First-principles data

PBE+D3 run on ordered Sb2Se2.5S0.5, 2D sheet (remark: doubtful: the cell and its end members may not have kept one structure) finished: alloy formation energy referenced to the corresponding Sb2S3 and Sb2Se3 sheets = -5.944 meV per atom
MACE-MPA-0 (machine-learned potential) run on ordered Sb2Se0.5S2.5, 2D sheet (remark: doubtful: the cell and its end members may not have kept one structure) finished: alloy formation energy referenced to the corresponding Sb2S3 and Sb2Se3 sheets = 1.454 meV per atom